Simulation summary

formula	system	method	result
gaseous HfCp(NMe2)2	name: (cyclopentadienyl)bis(dimethylamido)hafnium	ωB97X-D3(BJ)	minimum center–ligand bond length r(Hf–C) 2.460 Å; maximum centre-to-ligand Hf–C distance 2.555 Å; minimum center–ligand bond length r(Hf–N) 2.049 Å; maximum centre-to-ligand Hf–N distance 2.059 Å; narrowest Cp-Hf-N angle 116 °; maximum Cp_cent–Hf–N angle 129 °
gaseous HfEt(NMe2)2⁺	singlet, rearranged, cation of: bis(dimethylamido)(ethyl)hafnium	ωB97X-D3(BJ)	shortest Hf–C distance 2.181 Å; shortest Hf–N distance 1.983 Å
gaseous HfCpF2⁻	singlet, anion of: (cyclopentadienyl)difluorohafnium	ωB97X-D3(BJ)	minimum center–ligand bond length r(Hf–C) 2.463 Å; maximum centre-to-ligand Hf–C distance 2.603 Å; center-to-ligand Hf-F separation 1.957 Å; narrowest Cp-Hf-F angle 118 °; maximum Cp_cent–Hf–F angle 127 °; F–Hf–F angle 115 °
gaseous Hf(MeCp)(NMe2)3⁺	doublet, cation of: tris(dimethylamido)(methylcyclopentadienyl)hafnium	ωB97X-D3(BJ)	minimum center–ligand bond length r(Hf–C) 2.468 Å; maximum centre-to-ligand Hf–C distance 2.515 Å; minimum center–ligand bond length r(Hf–N) 2.006 Å; maximum centre-to-ligand Hf–N distance 2.249 Å; smallest MeCp-Hf-N angle 107 degrees; largest MeCp-Hf-N angle 121 degrees
gaseous HfCp2F2	-	PBE0-D3(BJ)	shortest center-to-ligand Hf-C distance 2.505 Å; longest hafnium-carbon distance from centre to ligand 2.527 Å; Hf-L bond length (L bound through F) 1.930 Å; partial charge on the central Hf from IAO population analysis 1.60 e; q(Hf) of the central atom from Bader analysis 2.48 e
gaseous HfCp(OMe)⁺	doublet, cation of: (cyclopentadienyl)(methoxo)hafnium	ωB97X-D3(BJ)	minimum center–ligand bond length r(Hf–C) 2.388 Å; maximum centre-to-ligand Hf–C distance 2.494 Å; Hf–O interatomic distance 1.862 Å; angle subtended at Hf by the cyclopentadienyl ring centre and the O atom 126 °
gaseous HfCp(NH2)2⁺	singlet, cation of: diamido(cyclopentadienyl)hafnium	ωB97X-D3(BJ)	minimum center–ligand bond length r(Hf–C) 2.446 Å; maximum centre-to-ligand Hf–C distance 2.476 Å; center-to-ligand Hf-N separation 2.003 Å; angle subtended at Hf by the cyclopentadienyl ring centre and the N atom 120 °; N–Hf–N angle 113 °
gaseous [HfEt4]2	-	PBE0-D3(BJ)	shortest center-to-ligand Hf-C distance 2.219 Å; longest hafnium-carbon distance from centre to ligand 2.431 Å; partial charge on the central Hf from IAO population analysis 1.33 e; q(Hf) of the central atom from Bader analysis 2.25 e; internuclear distance between the central atoms 3.114 Å